{"formula": "(101) surface of α-cristobalite SiO2 with 4.9 Q³ silanols/nm²", "case": "band of the twist of CH2 bonded to C and Ru (mixed with the rock of CH2 bonded to C and Ru; 2 modes per cell) at the reacting site after the step O-H* + Ru(EtCp)(dmpd) → O-Ru(dmpd)* + EtCpH (dmpd = 2,4-dimethylpentadienyl), 1.6 nm² per periodic cell", "xc": "r²SCAN+rVV10", "remark": "the product may have lower forms", "share of the named motion in the band [%]": 48}
{"formula": "short-circuited TiC(111)/ZrO2(001)/TiC(111) capacitor with a polar Pca2_1 film and Ti-terminated electrodes", "case": "single-domain film with 8 cation layers, abrupt contacts to rock-salt TiC strained to the film's lattice, zero of polarization at cubic fluorite, first layer at the contact that the polarization points away from", "xc": "r²SCAN+rVV10", "remark": "not checked against measurements; the film became distorted at an interface", "mean cation Bader charge in cation plane 7 [e]": 2.53, "mean cation Bader charge in cation plane 8 [e]": 1.98}
{"formula": "H-terminated 4H-SiC(000-1) (one H per top C) with 1.0 H per nm² replaced by Br", "case": "0.98 nm² slab cell", "xc": "r²SCAN+rVV10", "remark": "on the hexagonally stacked one of this polytype's two terraces", "mean Bader charge before the modification (surface C bonded to 1 Br of the added atoms) [e]": -2.19, "mean Bader charge after the modification (surface C bonded to 1 Br of the added atoms) [e]": -2.05, "mean length of the intact back bonds to Si before the modification (surface C bonded to 1 Br of the added atoms) [Å]": 1.873, "mean length of the intact back bonds to Si after the modification (surface C bonded to 1 Br of the added atoms) [Å]": 1.885}
{"formula": "gas-phase silyl group transfer between ScBr3 and SiHCl3 producing Sc(SiCl3)Br2 and HBr", "xc": "r²SCAN-D4//ωB97X-D3(BJ)", "remark": "not checked against measurements; an atom bridges the metal and another atom in the product", "reaction enthalpy at 298 K [kJ/mol]": 148.8}
{"formula": "β-Si3N4(0001) functionalized with NH2 at 6.0/nm² and NH at 6.0/nm²", "case": "gain peak (mostly the symmetric C-H stretch of CH3 bonded to C) in the infrared difference spectrum (after less before, reacting groups only, field normal to the surface, 20 cm-1 line width) of the step Ru(dmbd)(CO)3 → Ru(dmbd)(CO)2* + CO (dmbd = 2,3-dimethylbutadiene), 1.5 nm² per periodic cell", "xc": "r²SCAN+rVV10", "remark": "such values missed their lab check in r2SCAN+rVV10; the product may have lower forms", "harmonic wavenumber [cm-1]": 3004}
{"formula": "monoclinic ZrO2", "sg": "P21/c", "case": "Nb on Zr's site next to Si on Zr's site, charge 0, spin 1/2, about C1 symmetry, nucleus: Nb with 7 O at 2.00 to 2.51 Å, part of the defect and with the most spin", "xc": "HSE06", "remark": "transition-metal guests' couplings missed their lab check; much of the isotropic part may be the PAW potential's error; the PAW potential put a test molecule's isotropic part far off; the orbital term is left out, and may be large", "principal ⁹³Nb hyperfine value (smallest in size) [MHz]": -66.2, "principal ⁹³Nb hyperfine value (middle in size) [MHz]": -283, "principal ⁹³Nb hyperfine value (largest in size) [MHz]": -428, "core-polarization part of the isotropic ⁹³Nb hyperfine coupling [MHz]": -47.5}
{"formula": "amorphous Ga-Zn oxide (Ga:Zn = 1:2)", "case": "Ga atom (with a share of the trapped electrons; neighbours O at 1.86, 1.87 and 1.89 Å; nearest metal Ga at 2.62 Å; 1.69 Å from the defect) at an O vacancy (charge 0; the missing O was bonded to 3 Ga and 1 Zn; nearest metals Ga at 1.6 Å, Ga at 1.7 Å, Ga at 2.1 Å, Zn at 2.4 Å and Ga at 3.1 Å)", "xc": "HSE06 ΔSCF on r²SCAN geometries", "remark": "not checked against measurements; a learned potential made the glass", "core-level Ga 2p binding-energy shift (relative to its element's mean in the defect-free film) [eV]": -0.29}
{"formula": "H diffusion along the coincidence interface of Cu(111) with Ta-terminated WC-type TaN(0001)", "case": "matched at 4:3 surface cells, rotated by 30°, TaN strained by -0.6% and -0.6%", "xc": "PBEsol", "remark": "the same calculation in r2SCAN missed its lab check; an idealized interface", "migration barrier of the interstitial H (along [-101]) [eV]": 0.47, "migration barrier of the interstitial H (along [1-21]) [eV]": 0.47}